| Crystal | Symmetry | System | Method | Remark | Result |
|---|---|---|---|---|---|
| In3ZnAg4La2 | Amm2 | - | LDA | doubtful | density of states N(E) averaged over approximately EF ± 0.2 eV 0.682 states/eV per atom |
| Al4NSb3 | I-42m | +4.5% strain along [110], no Poisson relaxation | PBEsol | - | density of states N(E) averaged over approximately EF ± 0.2 eV 0.114 states/eV per atom; E_strained − E_unstrained 17.11 meV atom⁻¹; uniaxial stress σ (positive in tension) 5.134 GPa |
| SnGaTi4 | P-6m2 | - | optB88-vdW | - | density of states N(E) averaged over approximately EF ± 0.2 eV 1.061 states/eV per atom |
| GaZnZr | C2/m | - | HSE06 | - | density of states N(E) averaged over approximately EF ± 0.2 eV 0.255 states/eV per atom |